With r²SCAN, we obtain for orthorhombic MoSnSb in Fddd a CIELAB lightness L* of 74, a CIE 1976 a* coordinate of -1, a b* value of -2 and a chroma in the CIE L*a*b* colour space of 2.
Calculations on Y2Zn17 in R-3m with r²SCAN yield a CIELAB lightness L* of 82, a CIE 1976 a* coordinate of 1, a b* value of -6 and a chroma in the CIE L*a*b* colour space of 6.
With r²SCAN, we obtain for tetragonal Zr$_2$InSb$_2$ in P4/mbm a CIELAB lightness L* of 74, a CIE 1976 a* coordinate of 4, a b* value of -1 and a chroma in the CIE L*a*b* colour space of 4.
With r²SCAN, we obtain for tetragonal VRhGe in P4/nmm a CIELAB lightness L* of 80, a CIE 1976 a* coordinate of 2, a b* value of 4 and a chroma in the CIE L*a*b* colour space of 4.
With r²SCAN, we obtain for monoclinic PtCu$_2$Au$_6$ in C2/m a CIELAB lightness L* of 81, a CIE 1976 a* coordinate of 1, a b* value of 7 and a chroma in the CIE L*a*b* colour space of 7.
With r²SCAN, we obtain for Ba2Pd3In6 in P-62m a CIELAB lightness L* of 85, a CIE 1976 a* coordinate of -9, a b* value of 15 and a chroma in the CIE L*a*b* colour space of 18.
With r2SCAN+rVV10, we obtain for In4SnBi4 in I4/m a CIELAB lightness L* of 92, a CIE 1976 a* coordinate of -1, a b* value of 2 and a chroma in the CIE L*a*b* colour space of 2.
Calculations on cubic ScNiPdZn in F$\bar{4}$3m with r²SCAN yield a CIELAB lightness L* of 75, a CIE 1976 a* coordinate of 3, a b* value of 7 and a chroma in the CIE L*a*b* colour space of 8.